1. bare β-Ga2O3(010), reaction Ga* + NbF5(g) → [1 Nb in Ga's place, with 2 F adsorbed]* + GaF3(g) at a top Ga atom (originally bonded to 3 O), 1.37 nm² cell: HSE06-D3(BJ)//r2SCAN+rVV10 (remark: not checked against measurements; the surface is metastable, as it has a lower form) ΔE$_{conv}$ -2.10 eV
2. clean Cu$_2$O(111) surface, reaction Cu* + WF6(g) → [1 W in Cu's place, with 5 F adsorbed]* + CuF(g) at a top Cu atom (originally bonded to 1 O), 1.24 nm² supercell: RPBE//r2SCAN+rVV10 (remark: not checked against measurements; another spin state is close in energy; its electronic state is in doubt; the new atom lies far from the old one's site) ΔE$_{conv}$ 1.35 eV